First-principles data

F at the symmetric [1-210] tilt grain boundary with (20-21) boundary plane in hcp Ru (minimum-energy interstitial configuration, one solute per 0.72 nm²) was studied in r²SCAN (remark: this method missed its lab check), where its segregation energy from substitutional solution in bulk ruthenium (negative when the solute is bound) equals -0.33 eV.